First-principles data

1. ScMgNO (space group P4/mmm, tetragonal): DFT (PBEsol) elastic constant C44 151.1 GPa, Poisson's ratio (Hill average) 0.194, longitudinal speed of sound in a polycrystal 9.736 km/s, transverse speed of sound in a polycrystal 6.002 km/s, elastic Debye temperature 901.3 K